Calculated properties

Calculations on tetragonal ZrOS [P4/nmm] (under uniaxial strain of -2% in the [110] direction) with PBE yield a minimum optical phonon frequency ω_min at the Γ point (imaginary modes negative) of 160.0 cm⁻¹.